First-principles data

revPBE run on ordered Sc0.25In0.25Al0.25Ga0.25N [#6] (remark: doubtful: it includes the strain energy of another functional's geometry) finished: energy of mixing from ScInGa2N4 and ScInAl2N4 in the Pm structure = -0.949 meV/atom